First-principles data

Task: estimate the HSE06 hybrid DFT result for F on O's site next to interstitial H in alpha-quartz SiO2 [P3221] (net spin 0 μB at charge +2 and 1 μB at charge +1, in a metastable form at charge +1) (remark: one charge is never the lowest (negative U); the pair isn't bound at some charges; from an extrapolated curve; such values missed their lab check).
Answer: lattice relaxation energy in charge state +1, starting from the relaxed structure of charge state +2 3.24 eV

Task: estimate the r2SCAN meta-GGA result for the recoil ejection of Mo from the surface of initially bare Mo(100), then modified (added S: 7.6 per nm²) (kick along the outward normal to the Mo atom, which has 9 Mo-Mo and 4 Mo-S bonds to the surface and lies 1.25 Å below the highest atom, 0.79 nm² cell at 0 K).
Answer: mean molybdenum-molybdenum bond length to the surface before the kick 2.98 Å, pre-kick mean Mo-S bond length to the surface 2.54 Å, pre-kick Bader charge of the kicked Mo 0.62 e, average Bader charge on the bonded Mo neighbours prior to recoil 0.26 e and average Bader charge on the bonded S neighbours prior to recoil -0.80 e

Q: What does HSE06 on r2SCAN geometries give for an In atom (bonded to 5 O; to 4 O without the defect; 2.65 Å from the defect) at interstitial H (charge +1; as a hydroxyl; nearest metals Zn at 2.4 Å, In at 2.7 Å, In at 2.8 Å, In at 3.0 Å and In at 3.5 Å) in amorphous In-Zn oxide (In:Zn = 5:1) (remark: such values missed their lab check, which had only other elements; a learned potential made the glass)?
A: The QCC C_Q for In-115 is -229 MHz.

Q: What does harmonic transition-state theory on RPBE//rev-vdW-DF2 give for the surface reaction Ni(tmeda)Cl$_2$(a) + Al(CH$_3$)$_2$Cl(a) → Ni(tmeda)Cl(a) + Al(CH$_3$)$_2$Cl$_2$(a) on a slab of Al-terminated NiAl(100) (tmeda: tetramethylethylenediamine) (remark: the barrier may be far too high, as the path may not begin at the reactant's lowest pose)?
A: The lg(k$_f$/s⁻¹) at 200 °C, site-normalised, unit coverages is 0.3, the lg(k$_f$/s⁻¹) at 300 °C, site-normalised, unit coverages is 2.6, the lg(k$_f$/s⁻¹) at 400 °C, site-normalised, unit coverages is 4.3 and the log10(k$_{rev}$/s⁻¹) at 300 °C, per site at unit coverages is 1.2.